Calculated properties

* SrCaZn2Si2 (P-3m1), (11-20) surface plane, slab thickness = 6.3 Å: BEEF-vdW work function 4.02 eV
* Ti2NbCN2 (I4mm), (110) surface plane, slab thickness = 8.6 Å: r²SCAN surface energy per unit area 1.56 J m⁻²
* K2S2O5 (P21/m), N substituting for O (site 1 of 3), 1 in 20: HSE12s calculated max. energy gap near EF 2.604 eV, calculated energy gap between occupied and unoccupied states 2.050 eV, total spin moment ms of the cell 1 Bohr magnetons, largest on-site spin moment 0.129 Bohr magnetons
* ReOF2 (C2/m), 2D slab, 1-layer: r²SCAN (remark: doubtful) work function 7.16 eV
* La3Te2S (P-3m1): r²SCAN a-axis length 4.403 angstrom, cell parameter along the c axis 11.13 angstrom
* SrVZnF6 (P312), (11-20) surface plane, slab thickness = 8.1 Å: GGA-PBEsol surface energy per unit area 0.60 J m⁻²
* alpha2-trititanium aluminide, Hg_Al center, 1 out of 12: r2SCAN+rVV10 energy of substitution 1.01 eV
* Fe2Ge (P-62m), (10-10) surface plane, slab thickness = 5.7 Å: GGA-PBEsol surface energy per unit area 2.15 J m⁻²
* palladium diselenide (PdSe2) (Pa-3), C_Se center, 1 out of 16: HSE energy of substitution 3.68 eV
* GaAl5Sb6 (R3), neutral Ga_Al center (site 2 of 3), 48-site supercell: optB86b-vdW calculated max. energy gap near EF 0.657 eV, calculated energy gap between occupied and unoccupied states 0.657 eV
* TiTa4Mo5 (P4/mmm), vanadium replacing titanium, 1 out of 4: GGA-PBEsol N(E) within ~0.4 eV of EF 0.879 states/eV per atom
* Sn2ZnO3 (Pmn21), neutral Va_O center (next to 2 Sn and 1 Zn), 24-atom supercell, elemental reference states: r2SCAN+rVV10 defect formation enthalpy ΔHf 3.70 eV
* hexagonal cuprous phosphide, neutral Va_Cu center (site 3 of 4), 24-atom host supercell, P-rich regime: r²SCAN defect formation enthalpy ΔHf -0.39 eV
* W3MoSSe7 (Pm), neutral Va_Se center (site 6 of 7), 24-site supercell: DD-PBE0 calculated max. energy gap near EF 0.543 eV, calculated energy gap between occupied and unoccupied states 0.543 eV
* AlVO4 (Cmcm): r²SCAN heat of formation -2.88 eV/atom
* Ga2Al3As2Sb3 (R3m), (11-20) surface, 8.4 Å film: PET-OMAD-S+D3(BJ) (machine-learned potential) surface energy per unit area 0.82 J m⁻²